Calculated properties

With r2SCAN, we obtain for orthorhombic Sr2ScGaO5 a lattice thermal conductivity in r2SCAN at 300 K in the best direction of 3.14 W/(m K).
With r2SCAN, we obtain for Al4B6O15 in R3 a lattice thermal conductivity in r2SCAN at 300 K in the best direction of 24.16 W/(m K).
With r2SCAN, we obtain for GaAl3N4 in Pm a lattice thermal conductivity in r2SCAN at 300 K in the best direction of 174.80 W/(m K).
Calculations on Al2MoO6 in P42/mnm with r2SCAN yield a lattice thermal conductivity in r2SCAN at 300 K in the best direction of 12.04 W/(m K).
With r2SCAN, we obtain for ZrCuSiAs-type LaZnAsO in P4/nmm a lattice thermal conductivity in r2SCAN at 300 K in the best direction of 7.63 W/(m K).
Calculations on double perovskite Ba2ScTaO6 in Fm-3m with r2SCAN yield a lattice thermal conductivity in r2SCAN at 300 K in the best direction of 7.53 W/(m K).
Calculations on YSc(BO3)2 in R-3 with r2SCAN yield a lattice thermal conductivity in r2SCAN at 300 K in the best direction of 9.32 W/(m K).
Calculations on ZrSi2O6 in C2/c with r2SCAN yield a lattice thermal conductivity in r2SCAN at 300 K in the best direction of 12.20 W/(m K).